compound & case & functional & remark & electrostatic potential step with 3×10¹³ electrons per cm² [mV] \\
\hline
3-layer MoS$_{2}$ nanosheet with mirror-symmetric AbA–BcB–AbA stacking & registry given bottom first, anions in caps, symmetric dual-gate FET doping, electronic T = 300 K, frozen ions, top-minus-bottom vacuum offset with both sides extrapolated to the slab center (halfway between the outermost atoms) & rev-vdW-DF2 with spin-orbit coupling & the same calculation in r2SCAN+rVV10 missed its lab check & 0.0 \\
parallel-stacked MoSe$_{2}$-on-WSe$_{2}$ heterobilayer in the AbA CaC configuration & sites lettered from the bottom, anions in capitals, strained to a common lattice, doped by two symmetric gates, carriers at 300 K, atoms held fixed, steps are vacuum above minus below, each extrapolated to the plane midway between the outermost atoms & rev-vdW-DF2 & the same calculation in r2SCAN+rVV10 missed its lab check & -99.0 \\
3-layer H-MoTe$_{2}$ with AbA CaC AbA stacking & registry given bottom first, anions in caps, symmetric dual-gate FET doping, electronic T = 300 K, frozen ions, top-minus-bottom vacuum offset with both sides extrapolated to the slab center (halfway between the outermost atoms) & rev-vdW-DF2 with spin-orbit coupling & the same calculation in r2SCAN+rVV10 missed its lab check & 0.0 \\
a bilayer of α-In2Se3-type In2S3 (fourfold side down) on α-In2Se3-type In2S3 (fourfold side up) in AcBbA BcCaB stacking & sites lettered from the bottom, anions in capitals, doped by two symmetric gates, carriers at 300 K, atoms held fixed, steps are vacuum above minus below, each extrapolated to the plane midway between the outermost atoms & r²SCAN+rVV10 & this method missed its lab check & 4.0 \\
4-layer stack of InSe in AbbA BccB CaaC AbbA stacking & registry given bottom first, anions in caps, symmetric dual-gate FET doping, electronic T = 300 K, frozen ions, top-minus-bottom vacuum offset with both sides extrapolated to the slab center (halfway between the outermost atoms) & DFT (LDA) & the same calculation in r2SCAN+rVV10 missed its lab check & -46.8 \\